First-principles data

When triclinic MgP4 (magnesium tetraphosphide) in P-1, triclinic is calculated with LDA, the calculated maximum gap around the Fermi energy is 0.448 eV and the calculated highest occupied to lowest unoccupied eigenvalue gap is 0.448 eV. We ran GGA-PBEsol on substitutional bromine on the selenium site (site 2 of 4) in monoclinic Cd3Mg3S2Se4 in Cm, monoclinic (1 in 12) and found that its calculated maximum gap around the Fermi energy is 1.539 eV and its calculated highest occupied to lowest unoccupied eigenvalue gap is 0.000 eV. We ran GGA-PBEsol on a neutral fluorine monovacancy (site 2 of 3) in monoclinic InZnF5 in C2/c, monoclinic (28-atom cell) and found that its calculated maximum gap around the Fermi energy is 2.634 eV and its calculated highest occupied to lowest unoccupied eigenvalue gap is 0.000 eV. When a neutral indium monovacancy (site 3 of 3) in monoclinic ordered InP0.6Sb0.4 in C2, monoclinic (40-atom cell) is calculated with AM05, the calculated maximum gap around the Fermi energy is 0.205 eV and the calculated highest occupied to lowest unoccupied eigenvalue gap is 0.000 eV. We ran HSE06 on the neutral hydrogen interstitial in dolomite-type MnB2SnO6 (40-atom cell) (remark: doubtful) and found that its calculated maximum gap around the Fermi energy is 1.333 eV. We ran HSE06 on substitutional osmium on the ruthenium site in tetragonal RuCaO4 in I4_1/amd, tetragonal (1 in 8) and found that its calculated maximum gap around the Fermi energy is 1.852 eV, its calculated highest occupied to lowest unoccupied eigenvalue gap is 1.852 eV, its net magnetic moment of the simulation cell (spin only) is 0.000 μB and its highest spin magnetic moment among all atomic sites is 0.928 μB. We ran HSE06+D3(BJ) on triclinic Bi4Sb2Se4Te5 in P1, triclinic and found that its calculated maximum gap around the Fermi energy is 0.492 eV and its calculated highest occupied to lowest unoccupied eigenvalue gap is 0.492 eV. We ran r2SCAN+D3(BJ)+SOC on triclinic Sn4GeS4Se6 in P1, triclinic and found that its calculated maximum gap around the Fermi energy is 0.669 eV and its calculated highest occupied to lowest unoccupied eigenvalue gap is 0.669 eV. We ran HSE06 on substitutional hydrogen on the oxygen site (site 1 of 3) in monoclinic K2S2O5 in P2_1/m, monoclinic (1 in 20) and found that its calculated maximum gap around the Fermi energy is 2.741 eV, its calculated highest occupied to lowest unoccupied eigenvalue gap is 2.741 eV, its net magnetic moment of the simulation cell (spin only) is 1 μB and its highest spin magnetic moment among all atomic sites is 0.168 μB. When neutral antimony on the indium site in orthorhombic Al3Ga2In2Sb7 in Imm2, orthorhombic (28-atom cell) is calculated with HSE06, the calculated maximum gap around the Fermi energy is 0.346 eV and the calculated highest occupied to lowest unoccupied eigenvalue gap is 0.346 eV. We ran GGA-PBEsol on LiAc2FeO6 in Fm-3m (remark: not the ground state) and found that its calculated maximum gap around the Fermi energy is 0.514 eV and its calculated highest occupied to lowest unoccupied eigenvalue gap is 0.514 eV. We ran HSE06 on a neutral selenium monovacancy (site 2 of 2) in rhombohedral ordered BaS0.25Se0.75 in R-3m, rhombohedral (32-atom cell) (remark: doubtful: the moment doesn't fit the electron count, so bands are partly filled on this k-mesh) and found that its calculated maximum gap around the Fermi energy is 1.844 eV, its calculated highest occupied to lowest unoccupied eigenvalue gap is 0.000 eV, its net magnetic moment of the simulation cell (spin only) is 0.750 μB and its highest spin magnetic moment among all atomic sites is 0.010 μB.